Computed values

crystal; system; method; remark; result
bare Mo(110); inhibitor layer of diethyl sulfide (bound by Et2S → C2H5S* + C2H5*), 1.54 nm² cell; rev-vdW-DF2//r2SCAN+rVV10; r2SCAN+rVV10 missed its lab check on layers' densities and losses; saturated surface coverage, with filling stopped when sites run out or the energy gain per further molecule is more than 2.1 eV below that of the first 2.6 molecules per nm²
bare (110) face of tungsten; inhibitor layer of 1,3-diisopropylimidazol-2-ylidene (bound by IiPr → C9H15N2* + ½ H2), 1.48 nm² supercell; rev-vdW-DF2//r2SCAN+rVV10; r2SCAN+rVV10 missed its lab check on layers' densities and losses; saturated surface coverage, with filling stopped when sites run out or the energy gain per further molecule is more than 2.0 eV below that of the first 1.3 molecules per nm²